K3PmHo2S6 [C2/m] / r2SCAN+rVV10 shifted to the HSE06 gap (remark: 4f levels left out) / direct optical absorption onset E_onset at 1 μm⁻¹: 3.83 eV / theoretical E_onset − Eg: 0.64 eV / direct optical absorption onset E_onset at 10 μm⁻¹: 3.94 eV / direct-transition absorption coefficient α(589 nm): 0.00 per μm / theoretical maximum power conversion efficiency of a 0.5 μm thick solar cell from direct absorption: 0.2 %
C16H15NO8 [P-1] / r2SCAN+rVV10 shifted to the HSE06 gap / direct optical absorption onset E_onset at 1 μm⁻¹: 3.32 eV / theoretical E_onset − Eg: 0.18 eV / direct optical absorption onset E_onset at 10 μm⁻¹: 4.37 eV / direct-transition absorption coefficient α(589 nm): 0.00 per μm / theoretical maximum power conversion efficiency of a 0.5 μm thick solar cell from direct absorption: 1.5 %
monazite-type CeAsO4 / r2SCAN+U shifted to the HSE06 gap / direct optical absorption onset E_onset at 1 μm⁻¹: 4.25 eV / theoretical E_onset − Eg: 0.06 eV / direct optical absorption onset E_onset at 10 μm⁻¹: 7.76 eV / direct-transition absorption coefficient α(589 nm): 0.00 per μm / theoretical maximum power conversion efficiency of a 0.5 μm thick solar cell from direct absorption: 0.0 %
KSmSeS [R3m] / r2SCAN+rVV10 shifted to the HSE06 gap (remark: 4f levels left out) / direct optical absorption onset E_onset at 1 μm⁻¹: 3.48 eV / theoretical E_onset − Eg: 0.67 eV / direct optical absorption onset E_onset at 10 μm⁻¹: 3.61 eV / direct-transition absorption coefficient α(589 nm): 0.00 per μm / theoretical maximum power conversion efficiency of a 0.5 μm thick solar cell from direct absorption: 1.1 %